First-principles data

[DD-PBE0 on HSE06 geometries] m-HfO2, tungsten-aluminum pair (W_{Hf}–Al_{Hf}), charge 0, spin 1/2, about C1 symmetry, nucleus: Hf with 7 O at 2.03 to 2.31 Å, 3.49 Å from the atom with the most spin (remark: hardly checked against measurements for such a metal; the isotropic part lacks core polarization): isotropic hyperfine coupling constant of ¹⁷⁷Hf = 6.39 MHz, ¹⁷⁷Hf anisotropic hyperfine parameter b (A∥ = a + 2b) = -0.19 MHz